DFT results

## gaseous GaHCl2, name: dichlorohydridogallium
r²SCAN-D4//ωB97X-D3(BJ) results
remark: this method's mean absolute error is over its lab check's limit
first vertical ionization energy: 11.16 eV

## gaseous ZnMe(StBu), name: (tert-butanethiolato)(methyl)zinc
r²SCAN-D4//ωB97X-D3(BJ) results
remark: not checked against measurements
first vertical ionization energy: 8.29 eV
adiabatic ionization energy (AIE): 8.14 eV
electron affinity (adiabatic): 0.10 eV
anion VDE: 1.03 eV